Calculated properties

When a neutral Ga antisite on the Al site (Ga(Al)) in GaAlO3 (R-3, #148) (40-atom supercell, referenced to the pure elements) is calculated with SevenNet-l3i5+D3(BJ) (machine-learned potential), the formation energy E_f is 3.07 eV.

When a neutral vacancy on the O sublattice (V(O)) (4-fold site) in Sr2TiSnO6 (I4/m, #87) (30-atom supercell, referenced to the pure elements) is calculated with DFT (PBE), the formation energy E_f is 3.63 eV.